Computed values

SiH2(NEt2)2 adsorbed on TiN(111), with a full layer of NH in the places of the next N (non-dissociative adsorption, θ = 0.68 nm⁻²) was studied in vdW-DF2 (remark: not checked against measurements; an idealized termination), where its binding energy to the surface (negative if bound) equals -0.69 eV.

Within rev-vdW-DF2//r2SCAN+rVV10, WF6 adsorbed on chlorinated monoclinic HfO2(-111), with 2.3 terminal Cl and 6.9 bridging Cl per nm² (coverage 0.76 per nm², intact) (remark: not checked against measurements) is found to have a binding energy to the surface (negative if bound) of -0.24 eV.

Within ωB97M-V//r2SCAN+rVV10, InMe3 adsorbed on α-quartz SiO2(0001) with 9.7 geminal silanols per nm² (non-dissociative adsorption, θ = 0.70 nm⁻²) (remark: the same calculation in r2SCAN+rVV10 missed its lab check) is found to have a binding energy to the surface (negative if bound) of -0.74 eV.

Hf(OtBu)4 adsorbed on β-Si3N4(0001) with 6.0 NH2 and 6.0 NH per nm² (non-dissociative adsorption, θ = 0.67 nm⁻²) was studied in RPBE-D3//r2SCAN+rVV10 (remark: not checked against measurements), where its binding energy to the surface (negative if bound) equals -0.98 eV.

Within RPBE-D3//r2SCAN+rVV10, WF6 on the 2×1 reconstructed Ge(100) surface terminated by one Cl per dimer atom (non-dissociative adsorption, θ = 0.78 nm⁻²) (remark: not checked against measurements) is found to have a binding energy to the surface (negative if bound) of -0.19 eV.

WF6 on suspended monolayer hexagonal BN (non-dissociative adsorption, θ = 0.74 nm⁻²) was studied in HSE06-D3//r2SCAN+rVV10 (remark: not checked against measurements), where its binding energy to the surface (negative if bound) equals -0.30 eV.

Within r2SCAN+rVV10, SiH2Cl2 adsorbed on bare Si(100), with buckled dimers (p(2×2)) (coverage 0.85 per nm², intact) (remark: this method missed its lab check; at best metastable, as a reacted form is lower in r2SCAN+rVV10) is found to have a binding energy to the surface (negative if bound) of -0.47 eV.

Within HSE06-D3//r2SCAN+rVV10, CF4 adsorbed on hydroxylated anatase TiO2(001), with 4.7 terminal OH per nm² (coverage 0.78 per nm², intact) (remark: not checked against measurements; the real surface's reconstruction is left out) is found to have a binding energy to the surface (negative if bound) of -0.21 eV.

Within RPBE, F adatom on clean Ni(111) (adsorbate surface density 1.20 × 10¹⁸ m⁻²) (remark: the same calculation in r2SCAN+rVV10 missed its lab check) is found to have a binding energy to the surface (negative if bound) of -3.67 eV and an adsorption energy using one-half the total energy of free F2 as the zero of -2.69 eV.

Within r2SCAN+rVV10, SiH3(NMe2) adsorbed on Mo(110), with half a layer of O in threefold hollows (2×1) (coverage 0.89 per nm², intact) (remark: not checked against measurements; at best metastable, as a reacted form is lower in r2SCAN+rVV10) is found to have a binding energy to the surface (negative if bound) of -1.01 eV.

Within optB88-vdW//rev-vdW-DF2, CO adsorbed on Ru(0001) with an O precoverage of 13.8 nm⁻² (slab area 1.02 × 10⁻¹⁴ cm² per cell) (remark: the same calculation in rev-vdW-DF2 missed its lab check on clean surfaces) is found to have a ΔE_ads (negative for stable adsorption) of -0.73 eV and a weakening of adsorption relative to the clean surface (positive if weaker) of 1.25 eV.

EtOH adsorbed on amorphous Al2O3 with 7.2 F per nm² (non-dissociative adsorption, θ = 0.90 nm⁻²) was studied in rev-vdW-DF2//r2SCAN+rVV10 (remark: not checked against measurements; one small patch, and a learned potential made the glass; the surface is metastable, as it has a lower form), where its binding energy to the surface (negative if bound) equals -1.56 eV.

Within optB88-vdW//rev-vdW-DF2, adsorbed SiH3OC(CH3)(CHC(CH3)(O)) on Rh(211) (remark: the same calculation in rev-vdW-DF2 missed its lab check; a lower, chelated state may have been missed) is found to have a ΔE_ads (negative for stable adsorption) of -2.43 eV and a ΔEf [CH4(g)/H2O(g)/SiH4(g)/H2(g) reference] of 2.57 eV.

atomic Cl adsorbed on fluorinated monoclinic ZrO2(-111), with 18.0 F per nm² (adsorbate surface density 0.75 × 10¹⁸ m⁻²) was studied in ωB97M-V//r2SCAN+rVV10 (remark: not checked against measurements; the surface is metastable, as it has a lower form), where its binding energy to the surface (negative if bound) equals -0.28 eV and its adsorption energy using one-half the total energy of free Cl2 as the zero equals 0.97 eV.

Within ωB97M-V//r2SCAN+rVV10, NH2 on clean α-MoO3(010) (non-dissociative adsorption, θ = 0.77 nm⁻²) (remark: not checked against measurements) is found to have a binding energy to the surface (negative if bound) of -0.70 eV.

BCl3 on an otherwise clean Cu(100) surface (non-dissociative adsorption, θ = 0.99 nm⁻²) was studied in rev-vdW-DF2 (remark: the same calculation in r2SCAN+rVV10 missed its lab check), where its binding energy to the surface (negative if bound) equals -0.65 eV.

Within rev-vdW-DF2//r2SCAN+rVV10, NH3 on clean tetragonal SrTiO3(001) with an outermost SrO layer (non-dissociative adsorption, θ = 0.83 nm⁻²) (remark: the real surface's reconstruction is left out) is found to have a binding energy to the surface (negative if bound) of -0.65 eV.

H2S adsorbed on zinc-blende ZnS(110), with one H2S for each top Zn, a third of them split into SH and H (non-dissociative adsorption, θ = 0.82 nm⁻²) was studied in RPBE-D3//r2SCAN+rVV10 (remark: not checked against measurements), where its binding energy to the surface (negative if bound) equals -0.30 eV.

SiH2Br2 adsorbate on the silicon-terminated (111) face of TiSi2 in the C54 structure was studied in rev-vdW-DF2 (remark: this method missed its lab check; some starts fell apart, so it may be short-lived), where its ΔE_ads (negative for stable adsorption) equals -0.59 eV and its ΔEf (vs. HBr(g), SiH4(g), H2(g)) equals -2.11 eV.

Within RPBE//rev-vdW-DF2, RuF4 adsorbed on Al-terminated RuAl(100) precovered with 7.4 C per nm² (1.07 nm² cell) (remark: the same calculation in rev-vdW-DF2 missed its lab check on clean surfaces; the surface itself rearranges; the layer rearranges into a lower form than its reference; the layer has a lower arrangement that the search missed; the search may have missed a lower arrangement of the layer) is found to have a ΔE_ads (negative for stable adsorption) of -5.42 eV and a weakening of adsorption relative to the clean surface (positive if weaker) of 1.72 eV.

Within RPBE//rev-vdW-DF2, Al(C2H5)2(EtCp) adsorbed on Al/Ni-terminated NiAl(110) (remark: the same calculation in rev-vdW-DF2 missed its lab check; a bond is so stretched that an adsorbate may be little more than its pieces; some starts fell apart, so it may be short-lived) is found to have a ΔE_ads (negative for stable adsorption) of 0.59 eV and a formation energy relative to Al(s), CH4(g) and H2(g) of 11.83 eV.

TaF5 adsorbed on Si0.5Ge0.5(100)-(2×1), with one H on each dimer atom (coverage 0.82 per nm², intact) was studied in rev-vdW-DF2//r2SCAN+rVV10 (remark: not checked against measurements; one random arrangement of the alloy; counts from the monomer, though the vapour can be largely dimers), where its binding energy to the surface (negative if bound) equals -0.51 eV.

Hf(NEtMe)4 adsorbed on 4H-SiC(0001), with one OH on each top Si atom (non-dissociative adsorption, θ = 0.56 nm⁻²) was studied in RPBE-D3//r2SCAN+rVV10 (remark: not checked against measurements; an idealized termination), where its binding energy to the surface (negative if bound) equals -0.72 eV.

pyridine adsorbed on fluorinated β-Ga2O3(010), with 2.9 terminal F and 8.7 bridging F per nm² (non-dissociative adsorption, θ = 0.73 nm⁻²) was studied in HSE06-D3//r2SCAN+rVV10 (remark: not checked against measurements; the surface is metastable, as it has a lower form), where its binding energy to the surface (negative if bound) equals -2.07 eV.